{"compound": "PbHfS3", "space_group": "R3c", "system": "(0001) in-plane biaxial strain of -2.4%", "method": "GLLB-SC", "conduction-band effective mass [m_e]": 0.44}
{"compound": "VCu5", "space_group": "Cmmm", "method": "r2SCAN meta-GGA", "heat of formation [eV/atom]": 0.11}
{"compound": "Sr2Si3", "space_group": "Cmcm", "system": "(001) in-plane biaxial strain of -1.2%", "method": "r2SCAN meta-GGA", "largest Si–ligand distance in the first coordination shell [angstrom]": 2.419, "strain perpendicular to the (001) plane [%]": 1.135}
{"compound": "CaInAlF6", "space_group": "P312", "method": "MS2", "calculated Eg (direct) [eV]": 4.272}
{"compound": "Ca2Cu2PAs", "space_group": "P-6m2", "method": "DFT-LDA", "DOS near EF (about ±0.2 eV) [states/eV per atom]": 0.170}
{"compound": "WNiAl", "space_group": "Cmmm", "method": "SG4", "DOS near EF (about ±0.2 eV) [states/eV per atom]": 0.628}
{"compound": "Sr2CrNbO6", "space_group": "C2/m", "system": "(010)-layered antiferromagnetic order", "method": "DFT (PBEsol)", "largest atomic spin magnetic moment [μ_B]": 2.512, "total energy with respect to the ferromagnetically initialized calculation [meV per Cr atom]": -86.18}
{"compound": "Kr", "space_group": "Fm-3m", "system": "at 4.5 GPa", "method": "r2SCAN+D4", "V/N [Å³ per atom]": 31.6}
{"compound": "Co2Cu3Al4", "space_group": "Pmmm", "method": "DFT (PBEsol)", "V/N [Å³ per atom]": 14.6}
{"compound": "Fe6GaGe", "space_group": "P-6m2", "system": "(0001) in-plane biaxial strain of -3%", "method": "WC", "DOS near EF (about ±0.2 eV) [states/eV per atom]": 0.675, "DOS spin polarization near EF [%]": -9.20, "largest atomic spin magnetic moment [μ_B]": 2.141, "energy difference ΔE with respect to the unstrained lattice [meV atom⁻¹]": 28.94, "avg. in-plane stress (+ = tension) [GPa]": -13.94}
{"compound": "Co3NiSe4S4", "space_group": "C2/m", "method": "DFT-LDA", "calculated E_gap [eV]": 0.00}
{"compound": "Au7AgCuSn3", "space_group": "Imm2", "method": "optPBE-vdW", "remark": "doubtful: it includes the strain energy of another functional's geometry", "heat of formation [eV/atom]": -0.01}